DFT results

- monoclinic CaZn2IrO6 (space group #15): r2SCAN gap slope with pressure -10.8 meV/GPa, calculated gap slope with log volume 1.45 eV, calculated least direct gap slope with log volume 0.70 eV, log moment slope with log volume 0.35, hydrostatic bulk modulus 135 GPa
- monoclinic Ag2In2SiSe6 (space group #9): r²SCAN+rVV10 gap slope with pressure -16.6 meV/GPa, calculated gap slope with log volume 0.60 eV, calculated least direct gap slope with log volume 0.60 eV, hydrostatic bulk modulus 36.5 GPa
- monoclinic Sr3PdIrO6 (space group #15): r2SCAN gap slope with pressure -1.9 meV/GPa, calculated gap slope with log volume 0.21 eV, calculated least direct gap slope with log volume 0.21 eV, log moment slope with log volume 0.18, hydrostatic bulk modulus 110 GPa
- tetragonal Ag3Ga3SiSe8 (space group #81): r²SCAN+rVV10 gap slope with pressure 54.3 meV/GPa, calculated gap slope with log volume -2.75 eV, calculated least direct gap slope with log volume -3.12 eV, hydrostatic bulk modulus 50.5 GPa
- triclinic C12H10F3N3O (space group #2): r²SCAN+rVV10 gap slope with pressure -86.4 meV/GPa, calculated gap slope with log volume 1.02 eV, calculated least direct gap slope with log volume 1.17 eV, hydrostatic bulk modulus 11.8 GPa
- rhombohedral BaBi2SnS6 (space group #146): r²SCAN+rVV10 gap slope with pressure -3.1 meV/GPa, calculated gap slope with log volume 0.18 eV, calculated least direct gap slope with log volume -0.79 eV, hydrostatic bulk modulus 55.9 GPa
- orthorhombic NaH2PO4·2H2O (space group #19): r2SCAN gap slope with pressure 153 meV/GPa, calculated gap slope with log volume -3.84 eV, calculated least direct gap slope with log volume -3.84 eV, hydrostatic bulk modulus 25.0 GPa
- β-copper pyrophosphate (space group #12): r2SCAN gap slope with pressure -38.8 meV/GPa, calculated gap slope with log volume 3.23 eV, calculated least direct gap slope with log volume 3.72 eV, log moment slope with log volume 0.02, hydrostatic bulk modulus 83.1 GPa
- monoclinic SrSn3S4 (space group #6): r²SCAN+rVV10 gap slope with pressure -71.4 meV/GPa, calculated gap slope with log volume 2.88 eV, calculated least direct gap slope with log volume 1.34 eV, hydrostatic bulk modulus 40.3 GPa
- orthorhombic ordered SnTe0.5S0.5 (space group #26): r²SCAN+rVV10 gap slope with pressure -136 meV/GPa, calculated gap slope with log volume 3.79 eV, calculated least direct gap slope with log volume 1.89 eV, hydrostatic bulk modulus 27.8 GPa
- orthorhombic SrMg2O3 (space group #71): r2SCAN gap slope with pressure 41.1 meV/GPa, calculated gap slope with log volume -5.02 eV, calculated least direct gap slope with log volume -5.02 eV, hydrostatic bulk modulus 122 GPa
- double perovskite Eu2HoTaO6: r2SCAN (remark: 4f levels left out; 4f moments left out) gap slope with pressure -0.8 meV/GPa, calculated gap slope with log volume 0.13 eV, calculated least direct gap slope with log volume 0.04 eV, log moment slope with log volume 0.05, hydrostatic bulk modulus 156 GPa